According to r²SCAN, Cu2Ni3Ge [Cmmm] has a mean Ni Bader volume of 11.0 Å3, a mean Cu Bader volume of 10.7 Å3 and a mean Ge Bader volume of 12.7 Å3.
At the r²SCAN level, ScZr2Co3 [P-3m1] shows a mean Sc Bader volume of 10.6 Å3, a mean Zr Bader volume of 14.5 Å3 and a mean Co Bader volume of 19.2 Å3.
At the r²SCAN level, LiSrScS3 [P21/m] shows a mean Li Bader volume of 3.1 Å3, a mean Sr Bader volume of 19.0 Å3, a mean Sc Bader volume of 10.3 Å3 and a mean S Bader volume of 31.6 Å3.
According to r2SCAN+rVV10, C6H4N8O3 [C2/c] has a mean C Bader volume of 7.6 Å3, a mean H Bader volume of 2.9 Å3, a mean O Bader volume of 11.2 Å3 and a mean N Bader volume of 15.1 Å3.